{"compound": "AlIn2ScO6", "space_group": "R3, no. 146", "system": "+1% uniaxial strain along [1-100]", "method": "PBEsol", "energy relative to the unstrained cell [meV/atom]": 0.762, "uniaxial stress, positive in tension [GPa]": 2.342}
{"compound": "Mg2SiO4", "space_group": "P-3m1", "system": "-1% uniaxial strain along [0001]", "method": "MACE-MPA-0 (machine-learned potential)", "energy relative to the unstrained cell [meV/atom]": 0.993, "uniaxial stress, positive in tension [GPa]": -2.941}